Computed values

## α-cristobalite SiO₂(101) surface with 4.9 single silanol groups per nm², N atom (in a molecule with no bond to the surface; bonded to 2 C and Hf; accepting an H bond from O; one of 4 alike) of intact adsorbed Hf(NEt2)4, coverage 0.61 per nm²
PBEsol ΔSCF on r²SCAN+rVV10 geometries results
remark: not checked against measurements; at best metastable, as a reacted form is lower
core-level N 1s binding-energy shift (relative to N bonded to 2 C and Hf in gaseous Hf(NEt2)4): 0.29 eV

## bare RuAl(110), N atom (in N2; bonded to N) of reacted N2O (split into N2 (on Ru) and O (on Al and Ru)), coverage 1.00 per nm²
r²SCAN ΔSCF on r²SCAN+rVV10 geometries results
remark: not checked against measurements; other products may be lower
core-level N 1s binding-energy shift (relative to N bonded to N and O in gaseous N2O, after adding the adsorbate-free surface's work function): -9.27 eV
initial-state part of the N 1s shift (relative to N bonded to N and O in gaseous N2O, after adding the adsorbate-free surface's work function): -4.05 eV
final-state (screening) part of the N 1s shift (relative to N bonded to N and O in gaseous N2O, after adding the adsorbate-free surface's work function): -5.22 eV

## hexagonal GaN, Mg incorporated on the Ga sublattice neighboring O incorporated on the N sublattice, charge 0, atom: N with 3 Ga at 1.91 to 1.92 Å and 1 Mg at 2.01 Å, 2.0 Å from the defect
HSE06 ΔSCF on r²SCAN geometries results
remark: such values missed their lab check
N 1s core-electron binding energy shift (ΔCEBE) relative to the pristine lattice: -0.66 eV

## hydroxylated bixbyite Y₂O₃(111) surface with 3.1 bridging OH groups per nm², N atom (in C6H6N; bonded to H and C, and to Y of the surface) of the adsorbed product of the step OH* + aniline → NHPh* + H2O, coverage 0.52 per nm²
HSE06 ΔSCF on r²SCAN+rVV10 geometries results
remark: not checked against measurements; the product may have lower forms
N 1s binding energy shift relative to N bonded to 2 H and C in gas-phase aniline: -3.82 eV

## clean NiAl(110), N atom (bonded to 2 C and Si, and to Al of the surface) of intact adsorbed SiH3(NEt2), coverage 1.08 per nm²
RPBE ΔSCF on r²SCAN+rVV10 geometries results
remark: not checked against measurements
core-level N 1s binding-energy shift (relative to N bonded to 2 C and Si in gaseous SiH3(NEt2), after adding the adsorbate-free surface's work function): -0.23 eV

## bare Ir(111) surface, N atom (bonded to 2 N, and to Ir of the surface) of intact adsorbed benzotriazole, coverage 0.98 per nm²
r²SCAN ΔSCF on r²SCAN+rVV10 geometries results
remark: not checked against measurements
core-level N 1s binding-energy shift (relative to N bonded to 2 N in gaseous benzotriazole, after adding the adsorbate-free surface's work function): -1.37 eV
initial-state part of the N 1s shift (relative to N bonded to 2 N in gaseous benzotriazole, after adding the adsorbate-free surface's work function): 1.99 eV
final-state (screening) part of the N 1s shift (relative to N bonded to 2 N in gaseous benzotriazole, after adding the adsorbate-free surface's work function): -3.36 eV

## beta-Si₃N₄, Re incorporated on the Si sublattice, charge -1, atom: N with 2 Si at 1.68 to 1.69 Å and 1 Re at 1.90 Å, 1.9 Å from the defect
HSE06 ΔSCF on r²SCAN geometries results
remark: such values missed their lab check
ΔEB(N 1s) relative to the same site in the perfect lattice: -0.97 eV
N 1s binding energy minus its site-averaged value in the defect-free lattice: -1.27 eV

## amorphous HfO2 with 6.7 OH per nm², N atom (bonded to 2 C and Zr, and to Hf of the surface) of intact adsorbed Zr(NMe2)4, coverage 0.84 per nm²
PBEsol ΔSCF on r²SCAN+rVV10 geometries results
remark: not checked against measurements; one small patch, and a learned potential made the glass; at best metastable, as a reacted form is lower; a bond of the surface opens
N 1s core-level shift relative to N bonded to 2 C and Zr in gas-phase Zr(NMe2)4: -0.08 eV

## Ru(0001), with a quarter layer of O in hcp hollows (2×2), N atom (in C2H6N; bonded to 2 C, and to 2 Ru of the surface) of the adsorbed product of the step Hf(NMe2)4 → Hf(NMe2)3* + NMe2*, coverage 0.99 per nm²
RPBE ΔSCF on r²SCAN+rVV10 geometries results
remark: not checked against measurements; the product may have lower forms
BE(N 1s) + Φ(adsorbate-free surface) − BE(N 1s, N bonded to 2 C and Hf in Hf(NMe2)4 gas): 0.75 eV

## 2H-AlN, Ge incorporated on the Al sublattice neighboring a N interstitial, charge 0, atom: N with 1 N at 1.47 Å, 1 Ge at 1.75 Å and 3 Al at 2.03 to 2.12 Å, part of the defect
PBEsol ΔSCF on r²SCAN geometries results
remark: such values missed their lab check
N 1s core-electron binding energy shift (ΔCEBE) relative to the pristine lattice: 0.88 eV

## amorphous Al2O3 with 7.2 OH per nm², N atom (bonded to 3 C, and to Al of the surface) of intact adsorbed NMe3, coverage 0.90 per nm²
PBEsol ΔSCF on r²SCAN+rVV10 geometries results
remark: not checked against measurements; one small patch, and a learned potential made the glass; the surface is metastable, as it has a lower form
core-level N 1s binding-energy shift (relative to N bonded to 3 C in gaseous NMe3): 0.93 eV

## bare W(110), N atom (in C6H18HfN3; bonded to 2 C and Hf, and to W of the surface; one of 2 alike) of the adsorbed product of the step Hf(NMe2)4 → Hf(NMe2)3* + NMe2*, coverage 0.88 per nm²
r²SCAN ΔSCF on r²SCAN+rVV10 geometries results
remark: not checked against measurements; the product may have lower forms
BE(N 1s) + Φ(adsorbate-free surface) − BE(N 1s, N bonded to 2 C and Hf in Hf(NMe2)4 gas): 0.61 eV
initial-state N 1s binding-energy shift vs. N bound to 2 C and Hf in gas-phase TDMAH, after adding the adsorbate-free substrate's work function: 2.82 eV
final-state (screening) part of the N 1s shift (relative to N bonded to 2 C and Hf in gaseous Hf(NMe2)4, after adding the adsorbate-free surface's work function): -2.21 eV

## bare Si(100) slab with p(2×2) dimer buckling, N atom (in C8H24N4Ta; bonded to 2 C and Ta; one of 3 alike) of reacted Ta(NMe2)5 (split into C6H18N3Ta (on Si) and 2 × C2H6N (on Si)), coverage 0.85 per nm²
r²SCAN ΔSCF on r²SCAN+rVV10 geometries results
remark: not checked against measurements; other products may be lower
core-level N 1s binding-energy shift (relative to N bonded to 2 C and Ta in gaseous Ta(NMe2)5, the mean over its unlike such atoms): 1.49 eV
initial-state part of the N 1s shift (relative to N bonded to 2 C and Ta in gaseous Ta(NMe2)5, the mean over its unlike such atoms): 2.97 eV
final-state (screening) part of the N 1s shift (relative to N bonded to 2 C and Ta in gaseous Ta(NMe2)5, the mean over its unlike such atoms): -1.48 eV

## bare Rh(111) surface, N atom (bonded to O and N, and to Rh of the surface) of intact adsorbed N2O, coverage 1.01 per nm²
PBEsol ΔSCF on r²SCAN+rVV10 geometries results
remark: not checked against measurements; at best metastable, as a reacted form is lower
core-level N 1s binding-energy shift (relative to N bonded to N and O in gaseous N2O, after adding the adsorbate-free surface's work function): -6.05 eV

## bare Mo(110) surface, N atom (in C4H12N2Sn; bonded to 2 C and Sn) of reacted Sn(NMe2)4 (split into C4H12N2Sn (on Mo) and 2 × C2H6N (on Mo)), coverage 0.89 per nm²
RPBE ΔSCF on r²SCAN+rVV10 geometries results
remark: not checked against measurements; other products may be lower; the hole is probably overscreened in this small cell; a charge-transfer final state, so the main line may lie higher
N 1s BE shift vs. N bonded to 2 C and Sn in Sn(NMe2)4(g) (WF of adsorbate-free surface added): -0.92 eV

## Si₄O₅N₂ layer on the (001) surface of silicon, N atom (bonded to 1 H at 1.05 Å and 3 Si at 1.84 to 1.89 Å; bonded to the added H; 0.1 Å into the amorphous Si4O5N2 from the interface) at interstitial H (charge +1; at the interface) in a stack
r²SCAN ΔSCF on HSE06 geometries results
remark: atoms' shifts narrowly missed their lab check; one small model of the interface
EB(N 1s, with defect) − EB(N 1s, same atom without defect): 2.35 eV

## bare CoSi2(111), ending in a Si-Co-Si trilayer, N atom (bonded to 2 C and Ta; N-C 1.46 Å, N-Ta 2.04 Å; one of 3 alike) of intact adsorbed Ta(NMe2)5, coverage 0.91 per nm²
PBEsol ΔSCF on r²SCAN+rVV10 geometries results
remark: not checked against measurements; at best metastable, as a reacted form is lower; the hole is probably overscreened in this small cell
core-level N 1s binding-energy shift (relative to N bonded to 2 C and Ta in gaseous Ta(NMe2)5, 1.44, 1.45 and 2.03 Å from its heavy neighbours, after adding the adsorbate-free surface's work function): 0.62 eV

## bare TiN(100), N atom (in C6H18HfN3; bonded to 2 C and Hf) of the adsorbed product of the step Hf(NMe2)4 → Hf(NMe2)3* + NMe2*, coverage 0.86 per nm²
PBEsol ΔSCF on r²SCAN+rVV10 geometries results
remark: not checked against measurements; the program warned about the relaxation's electronic state; the product may have lower forms; the hole is probably overscreened in this small cell
BE(N 1s) + Φ(adsorbate-free surface) − BE(N 1s, N bonded to 2 C and Hf in Hf(NMe2)4 gas): -1.03 eV

## sinoite (Si₂N₂O), P incorporated on the Si sublattice neighboring H at an interstitial site, charge 0, atom: N with 1 P at 1.69 Å and 2 Si at 1.73 to 1.76 Å, 1.7 Å from the defect
r²SCAN ΔSCF results
remark: such values missed their lab check
N 1s core-electron binding energy shift (ΔCEBE) relative to the pristine lattice: 0.29 eV
initial-state contribution to the N 1s core-level shift relative to the perfect crystal: 0.43 eV
final-state contribution to the N 1s core-level shift relative to the perfect crystal: -0.14 eV

## BN (F4̄3m, no. 216), H at an interstitial site neighboring H at an interstitial site, charge 0, atom: N with 1 H at 0.99 Å and 3 B at 1.54 Å, 1.0 Å from the defect
HSE06 ΔSCF on r²SCAN geometries results
remark: such values missed their lab check
N 1s core-electron binding energy shift (ΔCEBE) relative to the pristine lattice: 0.37 eV

## C (Fd-3m), N on C's site, charge -1, atom: N with 3 C at 1.44 Å, part of the defect
PBEsol ΔSCF on r²SCAN geometries results
remark: such values missed their lab check
N 1s binding energy minus that of nitrogen substituting for carbon in charge state +1: -4.92 eV

## Si₃N₄ on the polar planes of Al₀.₂₅Ga₀.₇₅N, N atom (bonded to 3 Si at 1.70 to 2.04 Å; 2.0 Å from the defect's centre; 1.8 Å into the amorphous Si3N4 from the interface at the N face (000-1) of Al0.25Ga0.75N) at a Si dangling bond (backed by three N) (charge -1; 1.0 Å into the amorphous Si3N4 from the interface at the N face (000-1) of Al0.25Ga0.75N) in a stack
HSE06 ΔSCF results
remark: atoms' shifts narrowly missed their lab check; one small model of the interface; includes this model's interface dipole
N 1s XPS peak shift towards higher binding energy from the mean peak position inside defect-free Al₀.₂₅Ga₀.₇₅N: -0.81 eV

## clean MgO(100), N atom (bonded to 2 C and Zr) of intact adsorbed Zr(NEtMe)4, coverage 0.71 per nm²
r²SCAN ΔSCF on r²SCAN+rVV10 geometries results
remark: not checked against measurements
N 1s binding energy shift relative to N bonded to 2 C and Zr in gas-phase TEMAZ: -0.90 eV
initial-state part of the N 1s shift (relative to N bonded to 2 C and Zr in gaseous Zr(NEtMe)4): -0.14 eV
final-state (screening) part of the N 1s shift (relative to N bonded to 2 C and Zr in gaseous Zr(NEtMe)4): -0.76 eV

## Si3N4 on the polar faces of GaN, N atom (bonded to 4 Ga at 1.94 to 1.97 Å; 5.9 Å into the GaN from the interface at the N face (000-1) of GaN) in a stack
HSE06 ΔSCF results
remark: atoms' shifts narrowly missed their lab check; one small model of the interface
ΔEB(N 1s) referenced to the average line position inside the GaN: 0.01 eV